DFT results

With DFT-HSE06, we obtain for SnCs2Cl3Br in I4mm a computed bandgap energy of 2.12 eV.
With DFT-r2SCAN, we obtain for epsilon-diindium trisulfide (biaxially strained by -3% in the (11-20) plane, cell otherwise fixed) a computed bandgap energy of 1.46 eV. In experiments on unstrained In2S3 (β, I41/amd), the band gap is 2.1 eV (indirect).
With rMS-RPBEl, we obtain for Cu3Au-type Cu3Pt (under 3 GPa) a computed bandgap energy of 0.00 eV. In the lab, Cu3Pt (ordered L1_2, Pm-3m) at ambient pressure shows a band gap of 0 eV (metallic, no gap).
Calculations on SnHfO4 in P2_1/m with mBJ yield a computed bandgap energy of 4.46 eV.
With DFT (LDA), we obtain for PbSn4Se5 in I4/m (under 2 GPa) a computed bandgap energy of 0.00 eV.
With BLYP, we obtain for Ge3Si6C in Cm (+3% axial strain in the [001] direction) a computed bandgap energy of 0.20 eV.
With r2SCAN+SOC, we obtain for Mg2AuSn in P4/mmm a computed bandgap energy of 0.00 eV.
With DD-RSH-CAM+SOC, we obtain for ordered PbMgS1.5Se0.5 in R-3m a computed bandgap energy of 0.55 eV.